We ran PBE0-D3(BJ)//ωB97X-D3(BJ) on the gas-phase dissociative ionization e⁻ + CoCp(CO)(CNMe) → CoCp(CNMe) + CO⁺ + 2 e⁻ (CNMe: methyl isocyanide) (remark: not checked against measurements) and found that its 0 K thermochemical threshold energy is 15.30 eV.